First-principles data

- ordered Hg<sub>0.5</sub>Cd<sub>0.5</sub>Te (space group Pmc2<sub>1</sub>): r2SCAN V/N 35.4 A^3/atom
- Rh<sub>2</sub>PtAl<sub>3</sub> (space group P4/mmm): PBEsol+DMFT long-time d-shell moment in the paramagnet (maximum over sites) 0.080 Bohr magnetons, maximum instantaneous local moment of a d shell 1.113 Bohr magnetons, m*/m<sub>band</sub> 1.075
- Sr<sub>2</sub>Au (space group Pnnm): PET-MAD-S 1.6 (machine-learned potential) V/N 41.3 A^3/atom
- In<sub>3</sub>AlAs<sub>3</sub>Sb (space group Pm): LDA G<sub>H</sub> 28.16 GPa, polycrystalline Young's modulus (Hill) 72.71 GPa, ν<sub>H</sub> 0.291, empirically estimated Vickers hardness 4.252 GPa, v<sub>L</sub> (polycrystal) 4.215 km/s, shear sound speed (polycrystalline) 2.288 km/s
- Ag<sub>2</sub>Zn<sub>3</sub>Al (space group R-3m): N12 density of states N(E) averaged over approximately E<sub>F</sub> ± 0.2 eV 0.294 states/eV per atom
- ordered InSe<sub>0.75</sub>S<sub>0.25</sub> (space group R3m), -0.5% strain applied along the [11-20] axis: r²SCAN+D3(BJ) average lateral strain 0.139 %
- hafnium diphosphide (HfP<sub>2</sub>) (space group P4/nmm): PBEsol V/N 15.9 A^3/atom
- PtPdGeSi (space group Pmn21): PBEsol (remark: without LO-TO splitting) highest optical phonon frequency at Γ 390 cm^-1